Sr4Bi2O (space group I4mm)
functional: r2SCAN+rVV10
mean electron effective mass: 0.26 m_e

Sc(SeO3)Br (space group Pnma)
functional: r2SCAN
mean electron effective mass: 2.40 m_e

C22H20Br2N4O6S2 (space group P-1)
functional: r2SCAN+rVV10
mean electron effective mass: 11.00 m_e

Cs2SrH4 (space group I4/mmm)
functional: r2SCAN+rVV10
mean electron effective mass: 0.72 m_e